PBEsol predicts that a Sc-for-Hf substitution (site 2 of 3) in Hf2TiC3 in P2/m (12.5% Sc) has a lattice constant a of 5.528 Å, a lattice constant b of 3.193 Å, a lattice constant c of 7.815 Å, a mean distance from the doped site to its 6 nearest neighbours of 2.320 Å and a change in volume per atom of -0.070 %.
PBEsol predicts that TiWNi4(100) surface in C2/m (15.4 Å film) has a surface energy of 2.91 J/m².
r²SCAN predicts that ScHf5(10-10) surface in P-62m (14.3 Å film) has a work function of 3.25 eV.
PW91 predicts that CuPt-ordered InAlP2(11-20) surface (6.0 Å film) (remark: doubtful: it includes the strain energy of another functional's geometry) has a surface energy of 0.76 J/m².
r²SCAN predicts that a N-for-O substitution in ilmenite CdTiO3 in R-3 (16.7% N) has a net spin moment of the cell of 1 μB and a largest spin moment on one atom of 0.542 μB.
PBE predicts that a Hg-for-Al substitution (site 3 of 3) in GaAl3O6 in R3 (1 in 12) has a lattice constant a of 4.946 Å, a lattice constant c of 13.39 Å, a mean distance from the doped site to its 6 nearest neighbours of 2.233 Å and a change in volume per atom of 4.216 %.
SCAN predicts that Co6Ni2Si3Ge in Pm (remark: doubtful: it includes the strain energy of another functional's geometry) has an energy of mixing from Co3NiGe2 and Co3NiSi2 in the Pm structure of 9.000 meV/atom.
PBEsol predicts that Mg2Sn2As3(11-20) surface in R3m (10.1 Å film) (remark: doubtful: it includes the strain energy of another functional's geometry) has a surface energy of 0.53 J/m².
PBE gives AlIn3O6 in R3 a shear modulus (Hill average) of 72.31 GPa, a Young's modulus (Hill average) of 189.0 GPa, an elastic constant C11 of 295.8 GPa, an elastic constant C12 of 140.3 GPa, an elastic constant C13 of 97.94 GPa and an elastic constant C33 of 229.2 GPa.
LDA predicts that MoP2 in C2/m (remark: doubtful: it includes the strain energy of another functional's geometry) has an energy of formation of -0.62 eV per atom.
PET-OMAD-S (machine-learned potential) predicts that Cd2SSe in R-3m has an energy of formation of -0.50 eV per atom.
WC gives a neutral missing In atom in InAl3O6 in R3 (40-atom cell) a computed widest gap near the Fermi level of 3.284 eV and a computed gap between filled and empty levels of 0.022 eV.
PBE0@PBE predicts that GaAlB2N4 in P3m1 has a computed smallest direct gap of 5.785 eV.
r2SCAN+D3(BJ) predicts that a neutral P interstitial in Ga4P3As in Amm2 (32-atom cell) (remark: doubtful) has a computed widest gap near the Fermi level of 0.472 eV. Measurements on GaP0.75As0.25 (alloy, F-43m) find a band gap of 2.12 eV (300 K, indirect, single-crystal epitaxial film, optical measurement).
PBE+D3(BJ) predicts that SnReS4 in P-6m2 has a lattice constant a of 3.412 Å and a lattice constant c of 11.65 Å.
PBEsol predicts that K8Ta4Sb4O23N in P4mm has a lattice constant a of 7.965 Å and a lattice constant c of 7.972 Å.
PBE gives the (100) surface of Ga2AlP3 in I-4m2 (5.8 Å film) (remark: doubtful: it includes the strain energy of another functional's geometry) a surface energy of 0.84 J/m².
PBE+D3 predicts that GaAlO3(0001) surface in R-3 (8.9 Å film) has an electron affinity of 3.17 eV.
PBEsol gives a Zn-for-In substitution (site 2 of 3) in a sheet of In5GaS6 (1 in 15) a substitution energy of 0.96 eV.
PBE+D3(BJ) predicts that HfZrTiSe6 in P312 has a volume of 23.0 Å³ per atom.
LDA predicts that the (100) surface of HfO2 in P42/nmc (3.6 Å film) (remark: doubtful: it includes the strain energy of another functional's geometry) has a surface energy of 1.25 J/m².
PBEsol predicts that a free-standing 2D crystal of WReMoS6 has a work function of 4.03 eV.
vdW-DF-cx predicts that Sn2Ge3Se3Te2 in Cm has a computed widest gap near the Fermi level of 0.218 eV and a computed gap between filled and empty levels of 0.218 eV.
PBE+D3(BJ) predicts that In3GaTeSe3 in P3m1 has a volume of 29.2 Å³ per atom.